Q: What does DFT-PBEsol give for Mn2CrGeS6 (#146)?
A: The volume is 16 Å^3/atom.

Task: estimate the EAM (force field) result for MoFe2Pt3 (#123) (remark: without LO-TO splitting).
Answer: highest optical phonon frequency at Γ 225 1/cm